DFT results

| Compound | Case | Functional | Remark | O 1s binding energy shift in the initial-state approximation, relative to the O mean in the pristine film [eV] | O 1s binding energy shift without final-state effects, relative to the same atom in the absence of the defect [eV] |
|---|---|---|---|---|---|
| a-InZnO (In:Zn = 1:2) | O atom (bonded to 1 In and 3 Zn; 3.11 Å from the defect) at interstitial H (charge -1; as a hydroxyl; nearest metals Zn at 2.3 Å, Zn at 2.4 Å, In at 2.8 Å, Zn at 3.0 Å and In at 3.0 Å) | r2SCAN | not checked against measurements; a learned potential made the glass; it may ionize in a larger cell; metals trap two of the electrons, and in HSE06 such forms are almost never as stable as charge +1; without the cell's charged background, about 0.2 eV higher per unit of positive charge; with the core hole its sign may differ | 0.19 | -0.01 |
| amorphous In-Ga-Zn oxide (In:Ga:Zn = 1:2:1) | O atom (bonded to 2 In and 1 Zn; to 2 In and 2 Ga without the defect; 1.90 Å from the defect) at an O vacancy (charge +2; the missing O was bonded to 1 In and 2 Zn; nearest metals Zn at 2.0 Å, In at 2.0 Å, Zn at 2.1 Å, Ga at 3.5 Å and In at 3.7 Å) | r2SCAN | not checked against measurements; a learned potential made the glass; includes a lasting rearrangement of the glass; without the cell's charged background, about 0.2 eV higher per unit of positive charge; with the core hole its sign may differ | -0.12 | -0.23 |
| amorphous In-Ga-Zn oxide (In:Ga:Zn = 5:1:3) | O atom (bonded to 1 In and 2 Ga; 3.71 Å from the defect) at interstitial H (charge -1; as a hydroxyl; nearest metals Zn at 2.3 Å, Zn at 2.4 Å, In at 2.5 Å, Zn at 2.7 Å and Ga at 2.8 Å) | r2SCAN | not checked against measurements; a learned potential made the glass; the structure isn't a minimum in HSE06; it may ionize in a larger cell; metals trap two of the electrons, and in HSE06 such forms are almost never as stable as charge +1; includes a lasting rearrangement of the glass; without the cell's charged background, about 0.2 eV higher per unit of positive charge; with the core hole its sign may differ | -0.28 | -0.17 |
| amorphous In-Ga-Zn-O (In:Ga:Zn = 1:4:1) | O atom (bonded to 3 Ga; 2.87 Å from the defect) at an O vacancy (charge 0; the missing O was bonded to 3 Ga; nearest metals Ga at 1.4 Å, Ga at 1.7 Å, Ga at 2.0 Å, Ga at 3.3 Å and Ga at 3.7 Å) | r2SCAN | not checked against measurements; a learned potential made the glass; includes a lasting rearrangement of the glass; with the core hole its sign may differ | 0.35 | 0.25 |
| a-InGaO (In:Ga = 2:1) | O atom (bonded to 1 In and 2 Ga; to 2 In and 2 Ga without the defect; 2.83 Å from the defect) at an O vacancy (charge +2; the missing O was bonded to 2 In and 1 Ga; nearest metals Ga at 2.6 Å, In at 2.6 Å, In at 2.8 Å, In at 3.2 Å and In at 3.4 Å) | r2SCAN | not checked against measurements; a learned potential made the glass; includes a lasting rearrangement of the glass; without the cell's charged background, about 0.2 eV higher per unit of positive charge; with the core hole its sign may differ | -0.03 | -0.01 |
| amorphous In-Ga-Zn oxide (In:Ga:Zn = 3:2:1) | O atom (bonded to 1 In, 1 Ga and 1 Zn; 3.03 Å from the defect) at interstitial H (charge -1; as H on metal; nearest metals Ga at 1.7 Å, Ga at 1.9 Å, Ga at 2.8 Å, Ga at 2.9 Å and In at 3.3 Å) | r2SCAN | not checked against measurements; a learned potential made the glass; usually not the lowest form at this charge; without the cell's charged background, about 0.2 eV higher per unit of positive charge; with the core hole its sign may differ | -0.12 | -0.14 |
| amorphous Ga-Zn oxide (Ga:Zn = 1:2) | O atom (bonded to 3 Zn; 3.18 Å from the defect) at an O vacancy with one H 2.4 Å away (charge -1; as H on metal; the missing O was bonded to 1 Ga and 3 Zn; the metals nearest to the vacant site are Zn at 1.6 Å, Ga at 1.8 Å, Zn at 2.0 Å, Zn at 2.5 Å and Zn at 3.5 Å) | r2SCAN | not checked against measurements; a learned potential made the glass; metals trap two of the electrons, and in HSE06 such forms are almost never as stable as charge +1; without the cell's charged background, about 0.2 eV higher per unit of positive charge; with the core hole its sign may differ | -0.43 | -0.17 |
| a-GaZnO (Ga:Zn = 5:1) | O atom (bonded to 2 Ga and 1 Zn; 3.22 Å from the defect) at an O vacancy (charge 0; the missing O was bonded to 3 Ga; nearest metals Ga at 1.5 Å, Ga at 1.5 Å, Ga at 2.0 Å, Ga at 3.2 Å and Zn at 3.3 Å) | r2SCAN | not checked against measurements; a learned potential made the glass; with the core hole its sign may differ | -0.41 | -0.09 |